Crystal, Space group, System, Theory, Remark, Result
Ta7Ni, I4/mmm, -, MACE-MPA-0 (machine-learned potential), -, volume 17.2 A^3/atom
Hf6RhPb2, "P-62m, No. 189", -1% uniaxial strain along [0001], DFT (r2SCAN), -, volume 21.5 A^3/atom
Sr2Mg2ZnHg3Si4, P1, -, DFT (r2SCAN), doubtful, heat of formation -0.21 eV atom⁻¹
NiZnSi6N6, "Fm-3m, No. 225", -, PET-OMat-S (machine-learned potential), -, VRH shear modulus G 5.46 GPa; polycrystalline Young's modulus (Hill) 15.63 GPa; stiffness matrix element C11 59.77 GPa; stiffness matrix element C12 27.28 GPa; stiffness matrix element C44 2.07 GPa; Poisson's ratio from the Hill-averaged bulk and shear moduli 0.432
Hf2SnS4Se2, P3m1, +0.75% biaxial strain in the (0001) plane, rev-vdW-DF2, -, photon energy at which the absorption coefficient reaches 10 μm⁻¹ 1.754 eV; reflectance at 589 nm 40.16 %; refractive index at 589 nm 4.058; extinction coefficient k at 589 nm 1.243; refractive index at 193 nm 1.877; extinction coefficient k at 193 nm 2.487
AgCu7O4, "C2/m, No. 12", -, AM05, -, directionally averaged hole effective mass (harmonic mean) 0.713 m₀
Ca2ReO4, "I4/mmm, No. 139", -, RPA@r²SCAN, -, heat of formation -2.40 eV atom⁻¹
HfMo6P4, P-6m2, -, hybrid DFT (HSE06), -, computed band gap 0.00 eV